First-principles data

tetragonal IrHfInO6 in P42nm by DFT-r2SCAN -> Pugh's ductility index (B/G) 2.51, vl 6.15 km/s, sound velocity vT (shear mode) 3.14 km/s, average speed of sound 3.51 km/s, θ_Debye 455 K, amorphous limit of the lattice thermal conductivity 1.3 W m-1 K-1
Y8GeTe4Se3 in R-3m by r2SCAN+rVV10 -> ρλ along the worst axis 43.1 ×10⁻¹⁶ Ω m²
trigonal Pb2BO3Br in P321 by DFT-r2SCAN -> number of electrons in occupied 6s states per Pb atom 1.8, DOS-weighted average of E − E_VBM over occupied Pb 6s states -5.59 eV, number of electrons in occupied 6p states per Pb atom 1.0, DOS-weighted average of E − E_VBM over occupied Pb 6p states -2.72 eV, number of electrons in occupied 2p states per B atom 1.0, DOS-weighted average of E − E_VBM over occupied B 2p states -4.67 eV
monoclinic CuLiP2O6 in C2/c by DFT-r2SCAN -> energy above hull (E_hull) 69 meV/atom, crystal binding energy relative to isolated atoms 4.98 eV atom⁻¹, density 3.17 g/cm3
orthorhombic PdNi2Mo in Pmmm by DFT-r2SCAN -> real part of the dielectric function at 633 nm -0.13, Im(ε) at 633 nm 37
orthorhombic Np2SrBaO6 in Cmmm by r2SCAN shifted to the HSE06 gap -> n (E ∥ a, λ = 589 nm) 2.04, refractive index along the b axis at 589 nm 2.05, c-axis refractive index at 589 nm 2.09
Rb6Au2S in Pnnm by DFT-r2SCAN -> electronic DOS at the Fermi energy 0.28 per eV per atom
perovskite-type Rh3ErB by DFT-r2SCAN -> Er 5d partial density of states at the Fermi level per eV per Er atom 0.057, Rh 4d partial density of states at the Fermi level per eV per Rh atom 0.96, B 2p partial density of states at the Fermi level per eV per B atom 0.022
hexagonal In3PtRh2Y3 in P-62m by DFT-r2SCAN -> magnitude of CQ(In) 51.4 MHz, highest nuclear quadrupole resonance frequency of indium 8.51 MHz
tetragonal AuPd3 in I4/mmm by DFT-r2SCAN -> real part of the dielectric function at 633 nm -13, Im(ε) at 633 nm 18
orthorhombic ordered Sn0.5Ge0.5P in Ima2 by DFT-r2SCAN -> average net Bader charge per Sn atom 0.93 e, average net Bader charge per Ge atom 0.59 e, average net Bader charge per P atom -0.76 e
orthorhombic CoBaOS in Cmcm by DFT-r2SCAN -> G 37.6 GPa, Young's modulus 95.2 GPa, Poisson coefficient 0.27, density 5.29 g/cm3, incompressibility K 67.6 GPa, universal anisotropy factor AU 0.80